Computed values

With r2SCAN + harmonic transition-state theory, we obtain for an O vacancy near the interface of Al-doped HfO2/SiO2 on Si(001) (0.8 Å into the amorphous SiO2 from interface 2, the first interface of SiO2 with HfO2, total charge +1, reaction: among the atoms of Si-H-Si, a step that breaks Si-H, O-Si and Hf-O and forms Si-Si, O-Hf, O-Hf, O-H, O-Hf and O-Al) (remark: one path at one site in one model; a more direct path may be much lower; the products have a lower arrangement; only H's modes are counted; no tunnelling; not checked against measurements) a hydrogen-to-deuterium isotope effect on the backward reaction rate at 125 °C of 4.2 and a hydrogen-to-deuterium isotope effect on the backward reaction rate at 400 °C of 2.5.